Calculated properties

DFT-r2SCAN run on VNbCB in P3m1, on the lattice of VNbCN finished: density of electronic states g(E) within roughly 0.2 eV on either side of the Fermi level = 0.458 states/eV per atom, Fermi-surface average of v_F = 4.320 10⁵ m/s, orientationally averaged unscreened plasma frequency = 4.928 eV, ab-plane unscreened plasma frequency = 5.226 eV, c-axis Drude plasma frequency = 4.271 eV, direction-averaged resistivity scaling figure of merit (ρ_0λ) = 9.616 10⁻¹⁶ Ω m²